Simulation summary

Within r2SCAN, LaRhSbO6 (space group P312, no. 149) is found to have a lanthanum electric field gradient (V_zz) of -10.9 ×10²¹ V/m², an asymmetry parameter η of the La EFG tensor of 0.20, a La NQCC (absolute value) of 54.3 MHz, a highest ν_NQR(La) of 11.6 MHz, a rhodium electric field gradient (V_zz) of -18.6 ×10²¹ V/m² and an asymmetry parameter η of the Rh EFG tensor of 0.02. Tl4SnS4 (space group P21/c) was studied in r2SCAN+rVV10, where its elastic stiffness C46 equals 0.4 GPa. Within r2SCAN, Nb4Mo3Re (space group Pmmm, no. 47) is found to have a ρλ product along the least favorable axis of 9.51 ×10⁻¹⁶ Ω m². ZrSi2 (space group Pnma) was studied in r2SCAN, where its Zr 4d orbital occupancy per atom equals 3.3, its DOS-weighted average of E − E_F over occupied Zr 4d states equals -2.72 eV, its Si 3p orbital occupancy per atom equals 2.8 and its DOS-weighted average of E − E_F over occupied Si 3p states equals -3.72 eV. Ba2Sn2Sb2P (space group C2/m) was studied in r2SCAN+rVV10, where its B_0 equals 37 GPa. Within r2SCAN+rVV10, ordered Cs2Te0.5S0.5 (space group P4/mmm, no. 123) is found to have a conduction-band effective mass of 0.38 m0. Within r2SCAN+rVV10 shifted to the HSE06 gap, Ge(NH2)2F2 (space group C2/m, no. 12) is found to have an E_onset (direct absorption, α = 1/μm) of 6.81 eV, a calculated onset–gap separation (E_onset − E_gap) of 1.06 eV, an E_onset (direct absorption, α = 10/μm) of 7.70 eV, a direct contribution to the absorption coefficient at 589 nm of 0.00 per μm and an ideal solar conversion efficiency of a 0.5 micron thick PV cell without phonon-assisted absorption of 0.0 %. PaNpN2Se (space group I4mm, no. 107) was studied in r2SCAN, where its magnetic polarization J equals 0.50 T. Ag3ZrBr2Cl6 (space group C2/m, no. 12) was studied in r2SCAN+rVV10, where its ω_p equals 1.27 eV, its √⟨v_F²⟩ equals 1.62 ×10⁵ m/s, its ρλ equals 52.0 ×10⁻¹⁶ Ω m², its plasma frequency along the direction where it is lowest equals 0.99 eV, its ω_p,max equals 1.65 eV and its ρ × λ (best axis) equals 32.8 ×10⁻¹⁶ Ω m². Within r2SCAN+rVV10, C7H5FeNO5 (space group P21/c, no. 14) is found to have a formation energy of -0.61 eV/atom. Within r2SCAN, Li2CdCl4 (space group Imma) is found to have a hull distance of 0.0 meV/atom, an atomisation energy per atom of 3.12 eV/atom and a volumetric mass density of 2.95 g/cc. Within r2SCAN+U, Co3(AsO4)2 (space group P21/c, no. 14) is found to have a B/G of 2.16, a longitudinal sound velocity v_L of 6.22 km/s, a transverse sound velocity of 3.33 km/s, an average sound velocity of 3.72 km/s, a θ_Debye of 494 K and a lower limit of lattice thermal conductivity of 1.4 W/(m·K). Within r2SCAN, RbZr2(PO4)3 (space group R-3c) is found to have a mean Bader basin volume V_Bader of Rb of 27.0 Å³, a mean Bader basin volume V_Bader of Zr of 10.0 Å³, a mean Bader basin volume V_Bader of P of 2.8 Å³ and a mean Bader basin volume V_Bader of O of 17.1 Å³. Within r2SCAN, Sr3Zn2Sn2 (space group Immm) (remark: metallic, and in good metals electrons carry most of the heat) is found to have a B/G of 1.49, a longitudinal sound velocity v_L of 3.87 km/s, a transverse sound velocity of 2.31 km/s, an average sound velocity of 2.55 km/s, a θ_Debye of 242 K and a lower limit of lattice thermal conductivity of 0.48 W/(m·K). Within r2SCAN+rVV10 shifted to the HSE06 gap, C14H8O3 (space group P21212, no. 18) is found to have an index of refraction along a at a wavelength of 589 nm of 1.69, a b-axis refractive index at 589 nm of 2.14 and a refractive index n in the crystallographic c direction at λ = 589 nm of 2.04. NiPt4Cu (space group P4/mmm, no. 123) was studied in r2SCAN, where its local magnetic moment on Ni equals 1.09 μB and its local magnetic moment on Cu equals 0.03 μB. Within r2SCAN, Mg4Rh (space group Pbam, no. 55) is found to have a g(E_F) of 0.40 per eV per atom. Ba2PrOsO6 (space group Fm-3m) was studied in r2SCAN shifted to the HSE06 gap (remark: 4f levels left out), where its long-wavelength limit of the optical refractive index n_∞ equals 2.21, its optical dielectric constant equals 4.89, its real part of the complex refractive index at 589 nm equals 2.37, its E_onset (direct absorption, α = 1/μm) equals 2.79 eV, its calculated onset–gap separation (E_onset − E_gap) equals 0.91 eV and its E_onset (direct absorption, α = 10/μm) equals 2.88 eV. NiGeS (space group Pca21) was studied in r2SCAN, where its nickel electric field gradient (V_zz) equals -1.93 ×10²¹ V/m², its asymmetry parameter η of the Ni EFG tensor equals 0.21, its Ni NQCC (absolute value) equals 7.55 MHz, its highest ν_NQR(Ni) equals 3.80 MHz, its germanium electric field gradient (V_zz) equals 8.74 ×10²¹ V/m² and its asymmetry parameter η of the Ge EFG tensor equals 0.07. Within r2SCAN, Hf2TiRh3 (space group Immm) is found to have a calculated E_gap of 0.00 eV. Within r2SCAN+rVV10, Ba2RhPt3Bi4 (space group P-4m2, no. 115) is found to have a formation energy of -0.63 eV/atom. Within r2SCAN, Li6U2ZrN6 (space group P-31m, no. 162) is found to have a formation energy of -1.16 eV/atom. Within r2SCAN, EuPdF6 (space group R-3, no. 148) is found to have an in-plane (ab) hole effective mass of 6.5 m0 and a hole effective mass along the c axis of 5.9 m0. Mn4Au2CN (space group P-3m1, no. 164) was studied in r2SCAN, where its density of states at the Fermi energy including spin-orbit interaction equals 0.33 per eV per atom. Within r2SCAN, Sc2Ir3Al9 (space group Cmcm, no. 63) is found to have an avg. Bader charge (Sc) of 1.50 e, an avg. Bader charge (Ir) of -5.30 e and an avg. Bader charge (Al) of 1.43 e. Ba5Si6 (space group Cmmm) was studied in r2SCAN, where its ⟨ε_2^inter⟩ (800–2500 nm) equals 17. ZrH2Te (space group R3m, no. 160) was studied in r2SCAN shifted to the HSE06 gap, where its calculated onset–gap separation (E_onset − E_gap) equals 0.47 eV, its E_onset (direct absorption, α = 10/μm) equals 1.16 eV, its direct contribution to the absorption coefficient at 589 nm equals 41 per μm and its ideal solar conversion efficiency of a 0.5 micron thick PV cell without phonon-assisted absorption equals 15.1 %. CaMgPtSn (space group Amm2, no. 38) was studied in r2SCAN, where its reflectance dip wavelength equals 480 nm and its reflectivity at the dip wavelength equals 47 %. Within r2SCAN, SrPtSnSi2 (space group I4mm) is found to have an ω_p of 4.84 eV, a √⟨v_F²⟩ of 7.47 ×10⁵ m/s, a ρλ of 16.7 ×10⁻¹⁶ Ω m², a plasma frequency along the direction where it is lowest of 3.90 eV, an ω_p,max of 5.24 eV and a ρ × λ (best axis) of 14.6 ×10⁻¹⁶ Ω m². Within r2SCAN+rVV10 shifted to the HSE06 gap, K2OsCl4F2 (space group I4/mmm, no. 139) is found to have a long-wavelength limit of the optical refractive index n_∞ of 1.76, an optical dielectric constant of 3.11, a real part of the complex refractive index at 589 nm of 1.80, an optical anisotropy Δn in the long-wavelength limit of 0.111, an optical birefringence at 589 nm of 0.120 and an E_onset (direct absorption, α = 1/μm) of 3.21 eV. Tl3SeAt (space group R-3m, no. 166) was studied in r2SCAN+rVV10, where its atomic volume equals 35.6 Å³ per atom. Within r2SCAN, Mn2NbGa (space group P4/mmm) is found to have a d_NN(Mn–Ga) of 2.69 Å and a d_NN(Mn–Nb) of 2.69 Å.